DFT results

At the MACE-MPA-0+D3(BJ) (machine-learned potential) level, In2O2BrI (space group P4mm, no. 99) shows a formation energy of -1.29 eV per atom.
According to vdW-DF-cx, HfTiPb2O6 (space group P4/mmm, no. 123) has an electron effective mass of 0.76 electron masses.